Computed values

| formula | system | theory | remark | Mo 3d5/2 binding energy (referenced to the Fermi level, calibrated to one measured line) [eV] | Mo 3d5/2 CLS relative to the substrate component [eV] | initial-state part of BE(Mo 3d5/2) − BE(substrate Mo 3d5/2) [eV] | final-state (screening) contribution to the Mo 3d5/2 binding energy shift from the substrate line [eV] |
|---|---|---|---|---|---|---|---|
| bare Mo(110) | surface Mo atom (bonded to 10 Mo, and to O of the adsorbate; 0.1 Å above the adsorbate-free surface's top heavy atom; one of 2 alike) beside the adsorbed product of the step OMe* → O* + CH3* (earlier: OMe is adsorbed alone), coverage 0.89 per nm² | r²SCAN ΔSCF on r²SCAN+rVV10 geometries | the product may have lower forms | 228.03 | 0.14 | 0.28 | -0.14 |